When a free-standing 2.93 nm thick (010) film of Si2Ti [Cmcm] (21 atomic planes, both surfaces ending in Si 1.99 Å above the adjacent Ti plane as cut) is calculated with RPBE on rescaled r²SCAN geometries, the DOS at E_F is 0.371 states/(eV atom).